Simulation summary

Task: estimate the DFT-PBEsol result for the (110) facet of half-Heusler YAuPb (7.1-Å-thick slab).
Answer: mean distance to the nearest neighbour 2.897 Å, distance between the film's outermost nuclei 5.344 Å and shortest distance between two atoms 2.825 Å

Task: estimate the DFT-r2SCAN result for the (001) facet of orthorhombic YbSi (Cmcm) (9.6-Å-thick slab).
Answer: mean distance to the nearest neighbour 2.721 Å, distance between the film's outermost nuclei 8.192 Å and shortest distance between two atoms 2.358 Å

Task: estimate the DFT-PBEsol result for the (001) facet of monoclinic OsSbSe (P2₁/c) (5.9-Å-thick slab).
Answer: mean distance to the nearest neighbour 2.445 Å, distance between the film's outermost nuclei 3.945 Å and shortest distance between two atoms 2.390 Å

Q: What does DFT-r2SCAN give for the (010) surface of Ga3AlN2P2 (Cm) (7.0 Å film)?
A: The mean distance to the nearest neighbour is 1.990 Å, the distance between the film's outermost nuclei is 6.191 Å and the shortest distance between two atoms is 1.794 Å.